Computed values

tetragonal bismuth copper oxyselenide (BiCuOSe) [P4/nmm] / r2SCAN / shear modulus 33 GPa / Young's modulus 88 GPa; vs measured: Young's modulus = 76.5 GPa (tetragonal, ZrSiCuAs type)
hexagonal lithium phosphide (Li3P) [P63/mmc] / r2SCAN+rVV10 / volume 13.3 Å³/atom
tetragonal Ag2BGaSe4 [I-4] / r2SCAN / volume 22.0 Å³/atom
RbCuSe4 [P212121], temperature: 300 / r2SCAN+rVV10 / lattice thermal conductivity along c at 300 K by the Boltzmann equation in r2SCAN 0.44 W/(m K)
Sc7S8 [Fm-3m] / r2SCAN / net moment 0.00 μB/atom
PtGe2 [Fm-3m], (111) surface / r2SCAN / surface energy 0.66 J/m2
triclinic Al6Ba3Ge2O16 [P1] / r2SCAN / calculated least direct gap 4.49 eV
monoclinic scandium oxyfluoride (ScOF) [P21/m] / r2SCAN / Debye mean of the sound speeds 4.50 km/s / highest sound speed in any direction 8.69 km/s / lowest sound speed in any direction 2.74 km/s / acoustic impedance of a polycrystal 29.5 MRayl / least lattice thermal conductivity at 300 K by Cahill's model 1.34 W/(m K)
Ca2TeBr2 [R3m], gap: G0W0, wavelength: 193, period: 100, width: 30, height: 150 / r2SCAN with the gap of G0W0 from r2SCAN, with independent particles / film's refractive index n at 193 nm 2.47 / film's extinction coefficient k at 193 nm 0.68
cubic Al2NiZn [Fm-3m] / r2SCAN / volume 13.1 Å³/atom
monoclinic Ag3AuGa2In2Te8 [P2] / derived from AMSET without the carriers' screening of phonons (r2SCAN's bands fitted to HSE06's, with spin-orbit coupling), and from the phonons' Boltzmann equation (r2SCAN+rVV10) / peak figure of merit with holes at 900 K for the lattice scaled from 300 K 2.71
Ta2NiAl3 [R-3m] / Eliashberg theory (on r2SCAN's linear response, with PBEsol's spin-orbit correction) / Sommerfeld coefficient γ in r2SCAN, with any correction for spin-orbit coupling 9.06 mJ/(mol K²) / superconducting temperature by anisotropic Eliashberg theory in r2SCAN, with any correction for spin-orbit coupling 0.0 K / electron-phonon coupling λ 0.25 / superconducting temperature by isotropic Eliashberg theory in r2SCAN, with any correction for spin-orbit coupling 0.0 K / product of λ and the phonons' mean square energy in r2SCAN, with any correction for spin-orbit coupling 147 meV² / logarithmic mean energy of the phonons that couple 19.2 meV